We ran LAK on Cl on C's site in a stack of monoclinic HfO2(001) between Ti3AlC(001) electrodes (0.8 Å inside the electrode from interface 1, at a site bonded to 6 Ti, 7.5×10¹³ per cm²) (remark: one site in one model; the defect moves or rebonds away from this site; unstable Bader basins) and found that its Bader charge of the Cl atom is -1.20 e.

When Cl on O's site in alpha-TeO2 [P41212] is calculated with DFT (r2SCAN), the Bader charge of the Cl atom (defect charge +1) is -0.55 e and the Bader charge of the Cl atom (defect charge -1) is -0.61 e.

When Cl on Se's site in wurtzite CdSe [P63mc] is calculated with r2SCAN+rVV10, the Bader charge of the Cl atom (defect charge +1) is -0.66 e.

When a Clᵢ center in cubic dysprosium sesquioxide is calculated with DFT (r2SCAN) (remark: the guest may have taken a host atom's site), the Bader charge of the Cl atom (defect charge 0) is -0.74 e and the Bader charge of the Cl atom (defect charge -1) is -0.74 e.

We ran DFT (PBEsol) on Cl-substituted N site in an a-HfO₂ stack with TiN(001) electrodes on both sides and 5.2 more O per square nanometre (at interface 1, in the electrode monolayer next to the oxide, with 1 Hf–defect and 5 Ti–defect bonds, 8.6×10¹³ cm⁻²) (remark: one site in one model; includes another atom's leaving its site) and found that its Bader charge of the Cl atom is -0.71 e.

We ran DFT (r2SCAN) on a Clᵢ center in cubic scandium sesquioxide [Ia3̄] and found that its Bader charge of the Cl atom (defect charge +3) is 0.75 e, its Bader charge of the Cl atom (defect charge +1) is 0.06 e and its Bader charge of the Cl atom (defect charge -1) is -0.70 e.

When a Cl_O center in hafnon (hafnium(IV) silicate) is calculated with DFT (r2SCAN), the Bader charge of the Cl atom (defect charge +1) is -0.75 e and the Bader charge of the Cl atom (defect charge -1) is -0.65 e.

When a Clᵢ center in 3R-moly disulfide is calculated with r2SCAN+rVV10, the Bader charge of the Cl atom (defect charge +1) is -0.20 e and the Bader charge of the Cl atom (defect charge -1) is -0.42 e.

When a Cl_O center in sinoite (disilicon dinitride oxide) is calculated with DFT (r2SCAN), the Bader charge of the Cl atom (defect charge +1) is -0.83 e and the Bader charge of the Cl atom (defect charge -1) is -0.78 e.

When a Cl_O center in ferroelectric lithium metatantalate [R3c] is calculated with DFT (r2SCAN), the Bader charge of the Cl atom (defect charge +1) is -0.71 e.

We ran DFT (r2SCAN) on a Clᵢ center in ordered Sc₀.₁₂₅Al₀.₈₇₅N [Cm] (atomically ordered alloy) (remark: the guest may have taken a host atom's site; this charge state isn't settled) and found that its Bader charge of the Cl atom (defect charge +3) is -0.96 e.

We ran DFT (r2SCAN) on interstitial Cl in anatase TiO2 [I41/amd] (remark: this charge state isn't settled) and found that its Bader charge of the Cl atom (defect charge +5) is 1.75 e.

We ran r2SCAN+rVV10 on Cl on S's site in 1T-HfS2 [P-3m1] and found that its Bader charge of the Cl atom (defect charge +1) is -0.71 e.

When a Cl_As center in indium monoarsenide is calculated with r2SCAN+rVV10, the Bader charge of the Cl atom (defect charge +2) is -0.69 e.

We ran r2SCAN+rVV10 on interstitial Cl in zinc-blende InP [F-43m] and found that its Bader charge of the Cl atom (defect charge +1) is -0.60 e and its Bader charge of the Cl atom (defect charge -1) is -0.74 e.

We ran DFT (r2SCAN) on a Cl_As center in c-boron monoarsenide (remark: this charge state isn't settled) and found that its Bader charge of the Cl atom (defect charge 0) is -0.69 e.

We ran DFT (r2SCAN) on a Clᵢ center in α-gallium sesquioxide and found that its Bader charge of the Cl atom (defect charge +5) is 1.94 e, its Bader charge of the Cl atom (defect charge +3) is 0.87 e and its Bader charge of the Cl atom (defect charge +1) is -0.63 e.

We ran DFT (r2SCAN) on a Clᵢ center in magnesium monoxide (remark: the guest may have taken a host atom's site; this charge state isn't settled) and found that its Bader charge of the Cl atom (defect charge +2) is -0.94 e.

When a Cl_O center in rhombohedral lanthanum aluminium oxide [R3̄c] is calculated with DFT (r2SCAN), the Bader charge of the Cl atom (defect charge +1) is -0.84 e.

We ran DFT (r2SCAN) on a Clᵢ center in magnesium aluminium oxide spinel [Fd3̄m] and found that its Bader charge of the Cl atom (defect charge +2) is 0.39 e and its Bader charge of the Cl atom (defect charge +1) is 0.11 e.

We ran DFT (r2SCAN) on a Cl_O center in zinc monoxide and found that its Bader charge of the Cl atom (defect charge +1) is -0.64 e.

When a Clᵢ center in tetragonal lead(II) titanate is calculated with DFT (r2SCAN) (remark: the guest may have taken a host atom's site), the Bader charge of the Cl atom (defect charge +1) is -0.67 e and the Bader charge of the Cl atom (defect charge -1) is -0.68 e.